Calculated properties

Q: What does r2SCAN shifted to the HSE06 gap give for PdSrF6 (space group R-3)?
A: The refractive index at long wavelengths is 1.63, the electronic permittivity is 2.66, the refractive index at 589 nm is 1.66, the birefringence at long wavelengths is 0.018, the birefringence at 589 nm is 0.020 and the Abbe number is 33.